Calculated properties

| crystal | symmetry | functional | conduction-band effective mass [m_0] |
|---|---|---|---|
| NpSe2I2 | C2/m | r2SCAN+rVV10 | 12.00 |
| Cs3 F8 Mg1 Rb3 | R3̄m | r2SCAN | 0.68 |
| Ag1 B1 O4 Si1 | I4̄ | r2SCAN | 0.52 |
| Br1 Np1 O1 | R3̄m | r2SCAN+rVV10 | 1.50 |
| Ag1 Cl1 Se2 | P2₁/c | r2SCAN+rVV10 | 0.97 |
| Cl4 H1 Ni1 | P1̄ | r2SCAN+U+rVV10 | 11.00 |
| Er2 Se6 Tl3 Y1 | C2/m | r2SCAN+rVV10 | 0.81 |
| antifluorite potassium hexachloroplatinate | - | r2SCAN+rVV10 | 0.65 |